Crystal, Functional, Remark, Result
the gas-phase reaction SiHCl3 + NH3 → SiHCl2(NH2) + HCl, r²SCAN-D4//PBE0-D3(BJ), -, ΔH_rxn at 298 K 24.2 kJ/mol
gas-phase protolysis Ru(C2H5)Cp(CO)2 + H2O2 → Ru(OOH)Cp(CO)2 + C2H6, ωB97M-V//ωB97X-D3(BJ), this method missed its lab check on transition metals' reaction enthalpies, ΔrH(298 K) -18.5 kJ/mol; Gibbs free energy of reaction at 100 °C and 1 bar -16.9 kJ/mol; Gibbs free energy of reaction at 200 °C and 1 bar -16.3 kJ/mol; Gibbs free energy of reaction at 300 °C and 1 bar -15.6 kJ/mol; Gibbs free energy of reaction at 400 °C and 1 bar -14.9 kJ/mol
gas-phase reaction CuCp2 + H2O → CuCp(OH) + CpH, CCSD(T)//PBE0-D3(BJ), not checked against measurements; a large T1 diagnostic, ΔH_rxn at 298 K 75.7 kJ/mol
gas-phase reaction SiH3CH3 → CH4 + SiH2, CCSD(T)//PBE0-D3(BJ), not checked against measurements, ΔrH(298 K) 218.9 kJ/mol